PBEsol+D3(BJ) run on BaLaNO [R3m] finished: calculated VBM–CBM gap = 0.89 eV
RPA@r²SCAN run on trigonal Pb2BO3Br [#150] finished: E_f = -1.79 eV atom⁻¹
r²SCAN0 run on monoclinic SiH4 [#15], at 4 GPa (remark: doubtful: the result may owe much to the strain of another method's geometry) finished: optical reflectance for 589 nm light = 7.092 %, real refractive index (589 nm) = 1.726, real refractive index (193 nm) = 1.996
PET-OMat-S+D3(BJ) (machine-learned potential) run on monoclinic Ba5MgTe5S [#8] finished: E_f = -1.62 eV atom⁻¹
DFT (LDA) run on Ge2SeTe, sheet, +3% uniaxial strain along a shortest lattice vector, other dimensions held finished: average electron effective mass = 0.10 m₀
r²SCAN+D3(BJ) run on P [R-3m], at 4 GPa finished: hole effective mass (harmonic mean over directions) = 0.774 m₀ [measured: P (black phosphorus, Cmce) at ambient pressure: hole mass 0.166 m_e (single crystal, cyclotron mass, field perpendicular to bc plane, 10.4 meV, cyclotron resonance)]
MS-PBEl run on CsTaCl6 [R-3] finished: E_f = -1.56 eV atom⁻¹ [measured: CsTaCl6 (phase not stated): formation enthalpy -1410 kJ/mol (single crystal, 298 K)]
DFT (r2SCAN) run on cubic Pb2AlNbO6 [#225] finished: bulk modulus = 190 GPa